{"formula": "aqueous Si–O hydrolysis (cluster: Si(OSiH₃)₂F-OSiH₃, model for: SiO₂, reagent: H2O, assisting species: H₃PO₄)", "case": "associative attack at 1 molar etchant, with 3 more water molecules included explicitly", "xc": "ωB97M-V/SMD//B3LYP-D4", "remark": "this method missed its lab check", "second-intermediate free energy referenced to the free reactants (adduct, 25 °C) [kJ/mol]": 56.0}
{"formula": "Si–As bond cleavage in Si(OH)₃–AsH₂ (cluster model of As-doped Si) by aqueous HF₂⁻", "case": "associative attack at 1 molar etchant, with 3 more water molecules included explicitly", "xc": "LC-ωPBE-D3(BJ)/SMD//B3LYP-D4", "remark": "this method missed its lab check", "free energy of intermediate 2, with the bond cleaved and a new group on the centre, relative to the isolated reactants at 25 °C [kJ/mol]": 22.6, "relative Gibbs energy of the third transition state (hydrogen transfer, 25 °C, separated reactants = 0) [kJ/mol]": 22.3}
{"formula": "the aqueous cleavage of the Ga-As bond of GaCl2(H2O)-AsH2 (a cluster model of GaAs) by HCl", "case": "3 further explicit waters, etchant at 1 mol/L, its parts already together, a path on which the metal first binds the new group", "xc": "r2SCAN-D4/SMD//B3LYP-D4", "remark": "this method missed its lab check; includes the metal's uptake of water; the metal may hold too few waters", "ΔG(IM2) relative to isolated reactants (bond unbroken, new metal-bound group other than H₂O, T = 25 °C) [kJ/mol]": 2.1}